Crystal & Symmetry & Case & Method & Remark & Result \\
\hline
aqueous oxidation of the Si-H bond of Si(AsH2)(SiH3)(OH)-H (a cluster model of silicon with arsenic) by H2O2 & - & explicit solvation by 3 extra waters, 1 molar etchant, oxidation in more than one elementary step & ωB97M-V/SMD//B3LYP-D4 & this method missed its lab check & gas-phase electronic energy component of the Gibbs free energy of activation at 25 °C 11.0 kJ/mol; continuum solvation component of the Gibbs free energy barrier at 25 °C 54.9 kJ/mol; ZPE contribution to ΔG‡ at 25 °C 2.5 kJ/mol; ΔH$_{therm}$ contribution to ΔG‡(25 °C) -4.6 kJ/mol; -TΔS term in the Gibbs free energy barrier at 25 °C 62.8 kJ/mol \\
surface step AlCl2* + CuI* → AlCl2I* + Cu* on the aluminum-terminated (001) face of θ-CuAl2 & - & - & harmonic transition-state theory on rev-vdW-DF2 & this method missed its lab check on barriers; the saddle is only one stage's, and another may be higher; DFT didn't follow the whole path & log10 of the forward rate coefficient in s⁻¹ per surface site at 200 °C, for unit coverages of the reactants 6.2; log10 of the forward rate coefficient in s⁻¹ per surface site at 300 °C, for unit coverages of the reactants 7.2; log10 of the forward rate coefficient in s⁻¹ per surface site at 400 °C, for unit coverages of the reactants 8.0 \\
clean NiSi(010) (Pnma setting, b the shortest axis) & - & etch step CHF3(g) → CHF2 (on 1 Si) + F (on 1 Si) (CHF3 breaking its C-F bond), A = 1.13 nm² per surface cell & RPBE//r²SCAN+rVV10 & not checked against measurements; the surface is metastable, as it has a lower form & reactant adsorption energy before reaction (negative means binding) 0.16 eV; reaction energy ΔE$_r$ from the isolated reactants to the product -1.61 eV \\
BaAu$_2$Sn$_2$ & P4/nmm & at the r2SCAN equilibrium geometry & LAK & - & ⟨v$_F$⟩ 8.22 ×10⁵ m/s \\
Cd & P63/mmc & slip by 1/3[-12-10] on (10-11) & r2SCAN & not checked against measurements & unstable stacking-fault energy, relaxed only along the normal 314 mJ/m²; fractional slip displacement at the energy maximum, relaxed only along the plane normal 0.5; maximum restoring stress, relaxation along the plane normal only 3.56 GPa \\
zinc-blende BP & F$\bar{4}$3m & W$_{i}$ & DD-RSH-CAM & a lower state may be missing; a charge may not be stable; this method missed its lab check & maximum stable charge state, q$_{max}$ 2 e \\
C & P6$_3$/mmc & graphite-type structure, uniaxial tension along [2$\bar{1}$$\bar{1}$0], all other stress components relaxed & rev-vdW-DF2 & the same calculation in r2SCAN+rVV10 missed its lab check & ideal tensile strength (first maximum of the true stress) 116.2 GPa \\
the gas-phase reaction AlMe2Cl(AsH3) → AlMe2Cl + AsH3 & - & - & a collision-limit estimate on ωB97M(2)//PBE0-D3(BJ) & not checked against measurements; at the collision or kT/h limit & log10(k∞,max/s⁻¹) at 200 °C 13.0 \\